Computed values

Calculations on a gain peak (mostly the antisymmetric C-H stretch of CH3 bonded to C) in the infrared difference spectrum (after less before, reacting groups only, field normal to the surface, 20 cm-1 line width) of the step O-AlMe(OiPr)* + H2O → O-Al(OH)(OiPr)* + CH4 (earlier: AlMe2(OiPr) monomer binds at O-H and loses Me as CH4) on OH-terminated amorphous InGaZnO4 (6.9 OH nm⁻²) (cell covering 1.2 square nanometres) with r²SCAN+rVV10 (remark: such values missed their lab check in r2SCAN+rVV10; one small patch, and a learned potential made the glass; the product may have lower forms) yield a harmonic frequency ω of 3103 cm-1.
With r²SCAN+rVV10, we obtain for the band of the Si-H stretch of SiH bonded to three Si (2 modes per cell) beside the reacting site before the step Ga(CH3)3(g) → Ga(CH3)2* + CH3* (at two bonded surface atoms (bare Si and bare Si)) on otherwise hydrogen-terminated Si(110) surface (cell covering 1.3 square nanometres) an intensity-weighted ⟨ν̃_harm⟩ of 2156 cm-1, an anharmonic vibrational frequency in the Morse approximation of 2077 cm-1 and a harmonic freq. (deuterated, H → D) of 1551 cm-1.
With rev-vdW-DF2, we obtain for the band of the Si-O stretch of OH bonded to Hf and Si (one mode per cell) at the reacting site after the step O-HfCl3* + MeNH2 → O-HfCl2(NHMe)* + HCl (earlier: HfCl4 binds at O-H and loses Cl as HCl) on α-cristobalite SiO2(101) surface with 4.9 single silanol groups per nm² (cell covering 1.6 square nanometres) (remark: such values missed their lab check in r2SCAN+rVV10; the product may have lower forms) a harmonic frequency ω of 807 cm-1.
Calculations on the band of the symmetric Mo-O stretch of O bonded to Hf and Mo (mixed with the bend of OH bonded to two Hf; 2 modes per cell) at the reacting site after the step O-H* + MoO2Cl2 → O-MoO2Cl* + HCl on amorphous HfO2 with 6.7 OH per nm² (1.2 nm² cell) with rev-vdW-DF2 (remark: such values missed their lab check in r2SCAN+rVV10; one small patch, and a learned potential made the glass; the product may have lower forms) yield an intensity-weighted ⟨ν̃_harm⟩ of 853 cm-1.
Calculations on the band of the Si-C stretch of CH2 bonded to C and Si (2 modes per cell) at the reacting site after the step N-H* + Si(nPr)Cl3 → N-Si(nPr)Cl2* + HCl on (0001) face of beta-Si3N4 carrying 6.0 NH2 sites and 6.0 NH sites per nm² (cell covering 1.5 square nanometres) with PBEsol (remark: such values missed their lab check in r2SCAN+rVV10; the product may have lower forms) yield an intensity-weighted ⟨ν̃_harm⟩ of 731 cm-1.
Calculations on interstitial P in gallium(III) phosphide (charge 0, Cs symmetry, local vibrational mode: the 3rd highest of 3 found about its light atoms, mostly of atoms other than the defect's P, in a phonon gap) with HSE06 at r²SCAN's lattice (remark: its lab check passed, but had no case like this) yield a harmonic frequency calculated in the 64-atom host supercell with one k-point of 306 cm-1.
Calculations on Be on Ga's site next to P on N's site in wurtzite GaN (space group P63mc) (charge +1, C1 symmetry, local vibrational mode: the 3rd highest of 8, mainly a stretch of P-Be, in a phonon gap) with r2SCAN (remark: its lab check passed, but had no case like this) yield a harmonic frequency ω of 515 cm-1.